DFT results

We ran r2SCAN+rVV10 with HSE06 band edges on a substitutional lead impurity at the bismuth site in Bi(HSeO3)(SeO3) (Cc) and found that its number of unpaired electrons (q = +1) is 0.00, its number of unpaired electrons (q = 0) is 1 and its number of unpaired electrons (q = -1) is 0.00.
We ran r2SCAN with HSE06 band edges on interstitial Mg in cubic Y2O3 (Ia-3) and found that its number of unpaired electrons (q = +2) is 0.00 and its number of unpaired electrons (q = +1) is 1.
When a substitutional niobium impurity at the molybdenum site in dibismuth trimolybdenum dodecaoxide (P2_1/c) (reduced coordinates (0.42, 0.65, 0.11), position 4e) is calculated with r2SCAN with HSE06 band edges (remark: further charges may be stable), the number of unpaired electrons (q = +2) is 1 and the number of unpaired electrons (q = -1) is 0.00.
When an oxygen monovacancy in double perovskite NaCa2IO6 (reduced coordinates (0.18, 0.17, 0.45), position 4e) is calculated with r2SCAN with HSE06 band edges (remark: further charges may be stable), the number of unpaired electrons (q = +2) is 0.00, the number of unpaired electrons (q = +1) is 1 and the number of unpaired electrons (q = 0) is 0.00.
When Fe on Zn's site in Zn4TeSe3 (P-43m) is calculated with r2SCAN+rVV10 with HSE06 band edges, the number of unpaired electrons (q = +1) is 5, the number of unpaired electrons (q = 0) is 4 and the number of unpaired electrons (q = -1) is 3.
We ran r2SCAN with HSE06 band edges on a substitutional aluminum impurity at the zirconium site in Sr2Zr3O8 (C2/m) (on the 2a site, fractional coordinates 0, 0, 0) (remark: further charges may be stable) and found that its number of unpaired electrons (q = +1) is 0.00, its number of unpaired electrons (q = 0) is 1 and its number of unpaired electrons (q = -1) is 0.00.
We ran r2SCAN with HSE06 band edges on a substitutional chromium impurity at the zinc site in ZnBe2S3 (Fdd2) and found that its number of unpaired electrons (q = +2) is 2, its number of unpaired electrons (q = +1) is 3, its number of unpaired electrons (q = 0) is 4 and its number of unpaired electrons (q = -1) is 5.
When a substitutional magnesium impurity at the copper site in RbCu2VS4 (Ama2) (on the 4a site, fractional coordinates 0, 0, 0.26) is calculated with r2SCAN with HSE06 band edges, the number of unpaired electrons (q = +1) is 0.00 and the number of unpaired electrons (q = 0) is 1.
We ran r2SCAN with HSE06 band edges on W on Nb's site in LuNbO4 (P2/c) (remark: further charges may be stable) and found that its number of unpaired electrons (q = +1) is 0.00 and its number of unpaired electrons (q = 0) is 1.
When a silicon interstitial in BaSi(PO4)2 (C2/m) is calculated with r2SCAN with HSE06 band edges, the number of unpaired electrons (q = +4) is 0.00, the number of unpaired electrons (q = +2) is 0.00, the number of unpaired electrons (q = 0) is 0.00, the number of unpaired electrons (q = -1) is 1 and the number of unpaired electrons (q = -2) is 0.00.
When N on O's site in Ba3W2O9 (R-3c) (site 36f at -0.0 0.16 0.09) is calculated with r2SCAN with HSE06 band edges (remark: further charges may be stable), the number of unpaired electrons (q = +3) is 2, the number of unpaired electrons (q = +1) is 0.00 and the number of unpaired electrons (q = -1) is 0.00.
When a substitutional nitrogen impurity at the oxygen site in Ba2Zr7O16 (R-3) (Wyckoff position 18f (0.01, 0.29, 0.14)) is calculated with r2SCAN with HSE06 band edges (remark: further charges may be stable), the number of unpaired electrons (q = +3) is 2, the number of unpaired electrons (q = +2) is 1 and the number of unpaired electrons (q = -1) is 0.00.
We ran r2SCAN with HSE06 band edges on Al on Si's site in HfSnSi2O7 (C2) and found that its number of unpaired electrons (q = +1) is 0.00, its number of unpaired electrons (q = 0) is 1 and its number of unpaired electrons (q = -1) is 0.00.
When a substitutional sulfur impurity at the nitrogen site in C14H10Br2Cu2N4 (C2/c) (Wyckoff position 8f (0.07, 0.27, 0.09)) is calculated with r2SCAN+rVV10 with HSE06 band edges (remark: further charges may be stable), the number of unpaired electrons (q = 0) is 1 and the number of unpaired electrons (q = -1) is 0.00.
We ran r2SCAN with HSE06 band edges on a zinc monovacancy in Y2ZnO4 (C2/m) and found that its number of unpaired electrons (q = +2) is 2, its number of unpaired electrons (q = +1) is 1, its number of unpaired electrons (q = 0) is 0.00, its number of unpaired electrons (q = -1) is 1 and its number of unpaired electrons (q = -2) is 0.00.
When a substitutional tungsten impurity at the antimony site in ScGeSbO6 (P4_2nm) is calculated with r2SCAN with HSE06 band edges, the number of unpaired electrons (q = +1) is 0.00 and the number of unpaired electrons (q = 0) is 1.